## intermediate of the gas-phase reaction Al(CH3CH(CH3)O)(CH3)2 + cyclo[OSiH2OSiH2OSiH2] → Al(OSiH2OSiH2OSiH2OCH(CH3)2)(CH3)2, singlet, with both the old and the new bonds; second reactant: a molecular model of a siloxane ring of three Si; surface modeled: silica
PBE0-D3(BJ)//ωB97X-D3(BJ) results
remark: not checked against measurements
enthalpy at 298 K with respect to the infinitely separated reactants: -97.9 kJ/mol

## the reactant complex of the gas-phase reaction Ru(C6H6) + Si(OH)3(Si(OH)3) → Ru(Si(OH)3)2(C6H6), triplet; second reactant: a molecular model of an oxygen vacancy, which is an Si-Si bond; surface modeled: silica
ωB97M-V//ωB97X-D3(BJ) (ωB97X-V for some structures) results
remark: not checked against measurements
enthalpy at 298 K with respect to the infinitely separated reactants: -77.4 kJ/mol

## product complex of the gas-phase protolysis Rh(acac)3 + HCl → Rh(acac)2Cl + Hacac, singlet; Hacac: acetylacetone (enol), acac: acetylacetonate
r²SCAN-D4//ωB97X-D3(BJ) results
remark: not checked against measurements
enthalpy at 298 K with respect to the infinitely separated reactants: -26.9 kJ/mol

## intermediate of the gas-phase ligand exchange Nb((CH3)3CN)(N(CH3)2)3 + SiH2Cl2 → Nb((CH3)3CN)(N(CH3)2)2Cl + SiH2ClN(CH3)2, singlet state, off-pathway, with both old and new bonds present
PBE0-D3(BJ)//ωB97X-D3(BJ) results
remark: not checked against measurements
enthalpy at 298 K with respect to the infinitely separated reactants: -43.6 kJ/mol

## product complex of the gas-phase reaction Al(CH3CH(CH3)O)(CH3)2 + Si(OH)(OSiH3)3 → Al(CH3CH(CH3)O)(CH3)(OH) + Si(CH3)(OSiH3)3, singlet; second reactant: a molecular model of a lone silanol; surface modeled: silica
PW6B95-D3(BJ)//ωB97X-D3(BJ) results
remark: not checked against measurements
enthalpy at 298 K with respect to the infinitely separated reactants: -142.3 kJ/mol

## the reactant complex of the gas-phase abstraction Al(CH3)3 + H → Al(CH2)(CH3)2 + H2, doublet
PW6B95-D3(BJ)//ωB97X-D3(BJ) results
remark: not checked against measurements
enthalpy at 298 K with respect to the infinitely separated reactants: -36.3 kJ/mol

## reactant complex of the gas-phase protolysis WH2Cp2 + HCOOH → WH(HCOO)Cp2 + H2, calculated as a singlet
r²SCAN-D4//ωB97X-D3(BJ) results
remark: not checked against measurements
enthalpy at 298 K with respect to the infinitely separated reactants: -40.4 kJ/mol

## reactant complex of the gas-phase ligand exchange Al(CH3CH(CH3)O)(CH3)2 + BH3 → AlH(CH3CH(CH3)O)(CH3) + BH2CH3, calculated as a singlet
PW6B95-D3(BJ)//ωB97X-D3(BJ) results
remark: not checked against measurements
enthalpy at 298 K with respect to the infinitely separated reactants: -160.3 kJ/mol

## post-reactive complex for MoF6 + Zn(C2H5)2 → Mo(C2H5)F5 + Zn(C2H5)F (ligand exchange, gas phase), calculated as a singlet
r²SCAN-D4//ωB97X-D3(BJ) results
remark: not checked against measurements
enthalpy at 298 K with respect to the infinitely separated reactants: -100.1 kJ/mol

## reactant complex of the gas-phase ligand exchange SiH3N(CH3)2 + AlI3 → SiH3I + Al(N(CH3)2)I2, calculated as a singlet
ωB97M-V//ωB97X-D3(BJ) results
remark: not checked against measurements
enthalpy at 298 K with respect to the infinitely separated reactants: -147.0 kJ/mol

## reactant complex of the gas-phase protolysis Rh(C2H4)2Cp + HCl → Rh(C2H4)2Cl + CpH, calculated as a singlet
r²SCAN-D4//ωB97X-D3(BJ) results
remark: not checked against measurements
enthalpy at 298 K with respect to the infinitely separated reactants: -32.5 kJ/mol

## reactant complex of the gas-phase reaction Ti(N(CH3)2)4 + C6H5OH → Ti(OC6H5)(N(CH3)2)3 + HN(CH3)2, singlet; second reactant: a molecular model of a phenolic hydroxyl; surface modeled: an oxidised carbon mask, or a resist
r²SCAN-D4//ωB97X-D3(BJ) results
remark: not checked against measurements
enthalpy at 298 K with respect to the infinitely separated reactants: -40.7 kJ/mol

## pre-reactive complex for the silylation reaction IrCl3 + SiH4 → Ir(SiH3)Cl2 + HCl in the gas phase, S = 1
r²SCAN-D4//ωB97X-D3(BJ) results
remark: not checked against measurements; strong spin-orbit coupling is left out
enthalpy at 298 K with respect to the infinitely separated reactants: -125.8 kJ/mol

## post-reactive complex for RhCl3 + Al(CH3)3 → Rh(CH3)Cl2 + Al(CH3)2Cl (ligand exchange, gas phase), calculated as a singlet
PW6B95-D3(BJ)//ωB97X-D3(BJ) results
remark: not checked against measurements; a ground state's spin is unsure
enthalpy at 298 K with respect to the infinitely separated reactants: -351.2 kJ/mol

## ligand-exchange intermediate for CuI(g) + AlH3(g) → CuH(g) + AlH2I(g), singlet state, after bond formation but before bond cleavage
PW6B95-D3(BJ)//ωB97X-D3(BJ) results
remark: not checked against measurements
enthalpy at 298 K with respect to the infinitely separated reactants: -161.2 kJ/mol

## product complex of the gas-phase protolysis Mo(CH2CHCH2)Cp(CO)2 + HI → MoCpI(CO)2 + CH3CHCH2, calculated as a singlet
r²SCAN-D4//ωB97X-D3(BJ) results
remark: not checked against measurements
enthalpy at 298 K with respect to the infinitely separated reactants: -84.3 kJ/mol

## pre-reactive complex for gas-phase ligand exchange between Co(CH2CHCH2)(CO)3 and AlH3 to form CoH(CO)3 and AlH2(CH2CHCH2), calculated as a singlet
r²SCAN-D4//ωB97X-D3(BJ) results
remark: not checked against measurements
enthalpy at 298 K with respect to the infinitely separated reactants: -42.5 kJ/mol

## intermediate of the gas-phase silylation Ir(acac)(cod) + Si2H6 → Ir(SiH3)(cod) + SiH3OC(CH3)(CHC(CH3)(O)), singlet, whose only reacting bonds are the old Ir-O and the new Ir-Si; acac: acetylacetonate, cod: 1,5-cyclooctadiene
PW6B95-D3(BJ)//ωB97X-D3(BJ) results
remark: not checked against measurements
enthalpy at 298 K with respect to the infinitely separated reactants: -74.3 kJ/mol

## intermediate species in the formation of WH(O)(BH2O)Cl2 from WO2Cl2 and BH3 by gas-phase addition, singlet state, after bond formation but before bond cleavage
ωB97M-V//ωB97X-D3(BJ) results
remark: not checked against measurements
enthalpy at 298 K with respect to the infinitely separated reactants: -89.0 kJ/mol

## product complex of the gas-phase ligand exchange Ir(acac)(CO)2 + Zn(C2H5)2 → Ir(C2H5)(CO)2 + Zn(C2H5)(acac), singlet; acac: acetylacetonate
PBE0-D3(BJ)//ωB97X-D3(BJ) results
remark: not checked against measurements
enthalpy at 298 K with respect to the infinitely separated reactants: -44.4 kJ/mol

## an intermediate of the gas-phase ligand exchange MoO2I2 + AlH3 → MoH(O)2I + AlH2I, singlet, with both the old and the new bonds
PBE0-D3(BJ)//ωB97X-D3(BJ) results
remark: not checked against measurements
enthalpy at 298 K with respect to the infinitely separated reactants: -87.5 kJ/mol

## the product complex of the gas-phase protolysis Ru(EtCp)2 + HI → Ru(EtCp)I + EtCpH, singlet; EtCpH: 1-ethylcyclopentadiene
ωB97M-V//ωB97X-D3(BJ) results
remark: not checked against measurements
enthalpy at 298 K with respect to the infinitely separated reactants: 8.7 kJ/mol

## entrance-channel complex of the gas-phase Rh(CH2CHCH2)(CO) + NH3 → RhH(CH2CHCH2)(NH2)(CO) oxidative addition, calculated as a singlet
PBE0-D3(BJ)//ωB97X-D3(BJ) results
remark: not checked against measurements
enthalpy at 298 K with respect to the infinitely separated reactants: -117.5 kJ/mol

## the reactant complex of the gas-phase protolysis TiF4 + (CH3)3CNH2 → Ti((CH3)3CNH)F3 + HF, singlet
PW6B95-D3(BJ)//ωB97X-D3(BJ) results
remark: not checked against measurements
enthalpy at 298 K with respect to the infinitely separated reactants: -82.7 kJ/mol